Calculated properties

Cs2IrCl4Br2 (I4/mmm, tetragonal) | r2SCAN meta-GGA | magnetic moment per atom 0.1 μB/atom
TiSnPtS6 (R3), sheet, 2 layers | r2SCAN+D3(BJ) | cleaving energy 0.4 J m⁻²
In7AlP8 (Fmm2) | mBEEF | ΔH<sub>f</sub> -0.4 eV/atom
Sn<sub>4</sub>Ge<sub>4</sub>Se<sub>3</sub>STe<sub>4</sub> (#8) | rev-vdW-DF2 | calculated energy gap 0.3 eV
CoCuAl3 (R3m), neutral Co vacancy, 35-atom cell | PBEsol+DMFT | maximum long-time d-shell magnetic moment in the paramagnetic phase 0.410 μB | maximum short-time (τ = 0) d-shell moment 1.443 μB
ScTiCo<sub>2</sub> (#123) | DFT (PBEsol) | a-axis length 2.985 Å | lattice constant c 6.135 Å
Ca<sub>2</sub>Ir<sub>4</sub>ZnGa<sub>3</sub> (#115), neutral gallium-on-iridium antisite defect (site 3 of 3), 30 atoms/cell | MS-B86bl | mean density of states in a window of roughly ±0.4 eV centred on E<sub>F</sub> 0.442 states/eV per atom
CoPd4Pt4 (Cm) | r2SCAN meta-GGA | mean density of states in a window of roughly ±0.4 eV centred on E<sub>F</sub> 1.020 states/eV per atom | spin polarization around the Fermi energy -21.74 % | largest atomic spin magnetic moment 2.311 μB
Sr2NiCuP2 (P-6m2) | r2SCAN+SOC | mean density of states in a window of roughly ±0.4 eV centred on E<sub>F</sub> 0.410 states/eV per atom
Rb<sub>2</sub>CdZn<sub>2</sub>S<sub>4</sub> (#12) | DFT-LDA (remark: doubtful) | directional harmonic mean hole mass ⟨1/m<sub>h</sub>*⟩⁻¹ 0.918 m0
Cs3AgO (P63/mmc) | r2SCAN meta-GGA | mass per unit volume 4.256 g/cm³ | average nearest-neighbor distance ⟨d<sub>NN</sub>⟩ 3.073 Å | a-axis length 8.091 Å | lattice constant c 7.193 Å | average nearest-neighbor distance around Ag (CN = 12) 4.211 Å
In<sub>5</sub>GaTeSe<sub>5</sub> (#8), 2D sheet, 1-layer slab | HSE06+D3 | cleaving energy 0.2 J m⁻²
TaAuAg, (110) film, about 8 Å thick, with Cd for the outermost Ag | DFT (PBEsol) | mean density of states in a window of roughly ±0.2 eV centred on E<sub>F</sub> 0.461 states/eV per atom
K2PbSnAs2 (P3m1), (11-20) surface, 8.4 Å film | HSE06 hybrid DFT | electron affinity (EA) 2.5 eV
Co<sub>2</sub>Ni<sub>2</sub>Ru<sub>3</sub> (#8) | r2SCAN meta-GGA | mean density of states in a window of roughly ±0.4 eV centred on E<sub>F</sub> 1.129 states/eV per atom | spin polarization around the Fermi energy -25.52 % | largest atomic spin magnetic moment 2.045 μB
barium iridate (BaIrO<sub>3</sub>) (#186), (10-10) face, 19.8 Å thick film | MACE-MPA-0 (machine-learned potential) | surface energy per unit area 0.5 J m⁻²
Nb8ReN9 (Cm), close pair | PET-OMAD-S (machine-learned potential) | energy of the pair relative to the two isolated defects 0.176 eV
Mn2ZrWO8 (Cmmm) | DFT (PBEsol) (remark: not the ground state) | atomic volume 11 Å³/atom
Pt<sub>3</sub>Pd<sub>4</sub>Au (#12), neutral palladium-on-gold antisite defect, 32 atoms/cell | DFT (PBEsol) | mean density of states in a window of roughly ±0.4 eV centred on E<sub>F</sub> 1.531 states/eV per atom
PbMn<sub>2</sub>I<sub>6</sub> (#12), 2D sheet, 1-layer slab | rVV10 | VBM depth below vacuum 5.7 eV
BaSn2F5I (Pmma), neutral Ba vacancy, 36-atom cell | r2SCAN+rVV10 (remark: doubtful: the moment doesn't fit the electron count, so bands are partly filled on this k-mesh) | calculated max. energy gap near E<sub>F</sub> 3.008 eV | calculated energy separation between the highest filled and lowest empty states 0.000 eV
La<sub>2</sub>PTe(11-20) slab (#160), 12.7 Å thick film | BEEF-vdW (remark: doubtful: it includes the strain energy of another functional's geometry) | surface energy per unit area 0.9 J m⁻²
cadmium sulfide (CdS) (#160), substitutional selenium impurity at the sulfur site (site 3 of 3), on 1 of 12 sublattice sites | r2SCAN+D3(BJ)-ATM | substitutional energy 0.3 eV
scheelite-type RbO<sub>4</sub>I(100) slab, 9.0 Å thick film | TM | VBM depth below vacuum 7.2 eV